| Crystal | Symmetry | System | Functional | Remark | Highest zone-center phonon [cm⁻¹] |
|---|---|---|---|---|---|
| trigonal HgZnSe2 | P3m1 | - | DFT (r2SCAN) | without LO-TO splitting | 223 |
| orthorhombic Ca2RhCuGa | Imm2 | under an applied pressure of 1 GPa | PET-OMat-S (machine-learned potential) | without LO-TO splitting | 223 |
| rhombohedral InGa5B2Sb8 | R3m | -1% axial strain in the [11-20] direction | MACE-MPA-0+D3(BJ) (machine-learned potential) | without LO-TO splitting | 487 |
| orthorhombic Ni2CuAl3 | Cmmm | under an applied pressure of 10 GPa | DFT (PBEsol) | without LO-TO splitting | 380 |